r2SCAN predicts that As3GaSb2 (P3m1) has a density of states within about 0.2 eV of the Fermi level of 0.198 states/eV per atom.
r2SCAN gives MgO3Pb (Pnma) (at 5 GPa) a density of 7.876 g/cm³, a mean distance to the nearest neighbour of 2.026 Å and a shortest distance from Pb to another atom of 2.116 Å.
PBEsol gives a sheet of WPI a mean distance to the nearest neighbour of 2.549 Å, a height between the outermost atoms of 3.455 Å, a lattice constant a of 3.383 Å and a mean distance from the I site to its 3 nearest neighbours of 2.826 Å.
vdW-DF-cx gives BiGeMgP (R3m) (cell parameters taken from MgGePSb) a density of states within about 0.2 eV of the Fermi level of 0.614 states/eV per atom.
rev-vdW-DF2 predicts that MoReS8W2 (P-6m2) (at 2 GPa) has a density of states within about 0.4 eV of the Fermi level of 0.289 states/eV per atom.
r2SCAN predicts that tetragonal HfO2 (remark: doubtful: two programs disagree under PBEsol) has a lowest optical phonon at the zone centre (negative if imaginary) of 59.73 cm⁻¹.
PBE predicts that AlIn (R-3m) has a density of 5.283 g/cm³, a mean distance to the nearest neighbour of 3.107 Å, a lattice constant a of 3.213 Å, a lattice constant c of 14.95 Å and a shortest distance from In to another atom of 3.107 Å.
r2SCAN predicts that MoO6W (P4mm) (remark: without LO-TO splitting) has a highest zone-center phonon of 1029 cm⁻¹.
PBEsol predicts that VZr (Pm-3m) (uniaxial [001] strain of +2.4%) (remark: doubtful) has a density of states within about 0.4 eV of the Fermi level of 1.200 states/eV per atom.
GFN1-xTB (tight binding) gives wurtzite InP (P63mc) an elastic constant C44 of 20.31 GPa, a Poisson's ratio (Hill average) of 0.334, a Vickers hardness (empirical estimate) of 3.813 GPa, a longitudinal speed of sound in a polycrystal of 4.729 km/s, a transverse speed of sound in a polycrystal of 2.360 km/s and an elastic Debye temperature of 263.8 K. Experimentally, InP (cubic, F-43m) has a Knoop hardness of 430 kgf/mm². Experimentally, InP (zincblende, F-43m) has a Poisson's ratio of 0.369 (single crystal, 300 K, stress and transverse strain within {111} plane, from measured elastic constants, ultrasonic wave velocities), a longitudinal speed of sound of 5.13 km/s (300 K), a transverse speed of sound of 3.1 km/s (300 K) and a Debye temperature of 321 K (300 K).
PBEsol predicts that AgAl2Ni2 (R-3m) has a calculated band gap of 0.00 eV.
r2SCAN gives BiGaIn2P2 (P3m1) a volume of 27.6 Å³ per atom.